{"compound": "amorphous SiO2 with 4.1 OH per nm²", "system": "reaction O-H* + Si2H6 → O-SiH3* + SiH4 (first ligand exchange), 1.45 nm² cell", "method": "transition-state theory on RPBE//r2SCAN+rVV10", "remark": "r2SCAN+rVV10 missed its lab check on barriers; one patch of a glass that a learned potential made", "log10 of the reaction rate per free site in s⁻¹ from the gas at 1 Torr and 100 °C": -26.3, "log10 of the reaction rate per free site in s⁻¹ from the gas at 1 Torr and 200 °C": -20.5, "log10 of the reaction rate per free site in s⁻¹ from the gas at 1 Torr and 300 °C": -16.7, "log10 of the reaction rate per free site in s⁻¹ from the gas at 1 Torr and 400 °C": -13.9}
{"compound": "otherwise H-covered Si(001)-2×1 with rebonded SB steps", "system": "reaction NH3(g) → NH2* + H* (dissociative adsorption) at the two atoms of the upper terrace's last dimer (bare Si and bare Si), 4.73 nm² cell", "method": "transition-state theory on rev-vdW-DF2//r2SCAN+rVV10", "remark": "r2SCAN+rVV10 missed its lab check on barriers", "log10 of the reaction rate per free site in s⁻¹ from the gas at 1 Torr and 800 °C": 4.6, "log10 of the reaction rate per free site in s⁻¹ from the gas at 1 Torr and 1000 °C": 4.3, "lg(k/s⁻¹), adsorbed state → TS, at 400 °C": 8.8, "lg(k/s⁻¹), adsorbed state → TS, at 600 °C": 9.7, "lg(k/s⁻¹), adsorbed state → TS, at 800 °C": 10.3, "lg(k/s⁻¹), adsorbed state → TS, at 1000 °C": 10.8}